1. O-covered Mo(110) (0.50 ML, threefold sites, 2×1), surface Mo atom (bonded to 2 O and 10 Mo, and to C of the adsorbate; 1.1 Å below the adsorbate-free surface's top heavy atom) beside reacted GaMe3 (split into C2H6Ga (on O) and CH3 (on Mo)), θ = 0.89 nm⁻²: PBEsol ΔSCF on r2SCAN+rVV10 geometries (remark: its lab check passed, but had no case like this; other products may be lower) Mo 3d5/2 BE (vs. EF, one-point calibration to experiment) 228.32 eV, ΔBE(Mo 3d5/2) vs. the substrate peak 0.42 eV